Simulation summary

LuNb<sub>0.9</sub>Ta<sub>0.1</sub>O<sub>4</sub> in C2/c, randomly substituted solid solution
functional: r²SCAN
energy of formation: -3.44 eV/atom